Formula & Space group & System & Theory & Remark & Result \\
\hline
reaction C5H6* → C5H5* + H* on the Cu(111) surface & - & - & RPBE//rev-vdW-DF2 & the reactant is unbound in this method, so this means little & intrinsic activation energy of the surface step, from the adsorbed reactant 0.76 eV \\
amorphous indium gallium zinc oxide with an atomic ratio of In:Ga:Zn = 2:1:1 & - & Ga atom (bonded to 4 O; 2.25 Å from the defect) at interstitial H (charge -1; as a hydroxyl; nearest metals Ga at 2.2 Å, Zn at 2.3 Å, In at 2.4 Å, In at 3.0 Å and In at 3.0 Å) & HSE06 on r2SCAN geometries & such values missed their lab check; a learned potential made the glass; it may ionize in a larger cell; metals trap two of the electrons, and in HSE06 such forms are almost never as stable as charge +1 & ⁷¹Ga C_Q 28.0 MHz \\
hydrogenated amorphous silicon carbide (SiC:H) with 42% H (modelled as Si40C44H60) & - & reaction Si-Si + CH3OH → Si-OCH3 + H-Si of one molecule with one Si-Si bond, at one 2.38 Å bond picked as typical, with the attacked Si bonded to 3 C and 1 Si, and the leaving Si to 3 C and 1 Si at angles of 97°, 109° and 115° to the bond & rev-vdW-DF2 on r2SCAN+rVV10 geometries & the same calculation in r2SCAN+rVV10 missed its lab check on reaction energies; the glass is a bond-switching model; other bonds change too & reaction energy ΔE referenced to the isolated molecule and the bare glass, negative if favorable 0.93 eV \\
amorphous indium zinc oxide with an atomic In:Zn ratio of 1:5 & - & O atom (bonded to 4 Zn; 2.61 Å from the defect) at an O vacancy with one H 2.6 Å away (charge +1; as H on metal; the missing O was bonded to 1 In and 3 Zn; the metals nearest to the vacant site are Zn at 2.4 Å, Zn at 2.6 Å, Zn at 2.7 Å, In at 2.9 Å and Zn at 3.1 Å) & LAK on r2SCAN geometries & such values missed their lab check; a learned potential made the glass; includes a lasting rearrangement of the glass & ¹⁷O C_Q -2.46 MHz \\
amorphous In-Ga-Zn oxide (In:Ga:Zn = 2:1:3) & - & O atom (bonded to 1 In and 3 Zn; 3.38 Å from the defect) at an O vacancy holding one H (charge -1; as H on metal; the missing O was bonded to 1 In, 1 Ga and 1 Zn; nearest metals Zn at 1.7 Å, Ga at 1.7 Å, In at 2.3 Å, In at 2.8 Å and Zn at 3.2 Å) & HSE06 on r2SCAN geometries & such values missed their lab check; a learned potential made the glass; it may ionize in a larger cell; metals trap two of the electrons, and in HSE06 such forms are almost never as stable as charge +1 & ¹⁷O C_Q -1.70 MHz \\
diamond (carbon) & - & strontium substitutional, charge +1, 3 unpaired electrons, no free-carrier scattering, 1e20 defects/cm³ & r2SCAN + T-matrix and Boltzmann transport & this method missed its lab check on dopants that give free carriers; leaves out scattering by the defect's spin or reorientation & average inverse phonon lifetime due to defects at 4 THz 340 ns⁻¹; average inverse phonon lifetime due to defects at 6 THz 280 ns⁻¹; average inverse phonon lifetime due to defects at 8 THz 52 ns⁻¹; average inverse phonon lifetime due to defects at 12 THz 85 ns⁻¹; average inverse phonon lifetime due to defects at 16 THz 170 ns⁻¹; average inverse phonon lifetime due to defects at 24 THz 150 ns⁻¹ \\
bare MgO(100) & - & surface O atom (bonded to 5 Mg, and to Si of the adsorbate; 0.2 Å above the adsorbate-free surface's top heavy atom) beside intact adsorbed Si(OEt)4, coverage 0.71 per nm² & HSE06 ΔSCF on r2SCAN+rVV10 geometries & its lab check passed, but had no case like this & binding energy Eb of the oxygen 1s level with respect to the vacuum level of the surface without adsorbates (calibrated to one measured line) 535.53 eV; oxygen 1s core-electron binding energy shift (ΔCEBE) from the same level in the substrate 1.84 eV \\
Bi impurity at the bcc-Mo Σ13(510)[001] STGB & - & substituting for Mo 3.5 Å from the boundary plane, one solute atom per 0.76 nm² & r2SCAN meta-GGA & this method missed its lab check & ΔE_seg (bulk Mo substitutional reference, negative = exothermic segregation) -0.11 eV \\
BiSbTe3 & P2/m & magnesium incorporated on the bismuth sublattice, an ordered alloy & r2SCAN+rVV10 with HSE06 band edges + a hydrogenic model with r2SCAN's band mass & an unsure finite-size correction; spin-orbit coupling matters here, and is left out; this method missed its lab check & (-/0) CTL above the VBM 0.00 eV; (-/0) CTL below the CBM 0.60 eV \\
Sc in place of one Si atom in the top plane of the Ru/Si-terminated CsCl-type RuSi(110) surface & - & - & r2SCAN+rVV10 on rescaled rev-vdW-DF2 geometries & the same calculation in rev-vdW-DF2 missed its lab check on pure metals & substitution energy of Sc for Si relative to bulk Sc and bulk Si -1.04 eV; ΔE_seg (this site minus the equivalent site at 4.2 Å depth) -0.24 eV \\
SiF(OH)2(CH3) + S(O)2(OH)(OOH) → SiF(OH)2(OCH3) + H2SO4 (in water) & - & undissociated molecules at 1 mol/L in pure water, no explicit solvent & LC-ωPBE-D3(BJ)/SMD//B3LYP-D4 & checked against only a few measurements & ΔG of reaction (25 °C) -345.0 kJ/mol \\
bare GaP(110) & - & etch step *PH2 + *PH → *P + PH3(g) (PH3 forming from PH2 and a neighbouring PH; once the site has reacted with 3 HBr), 1.25 nm² cell & r2SCAN+rVV10 & the initial surface may have a lower form & zero point correction to the reaction barrier -0.14 eV \\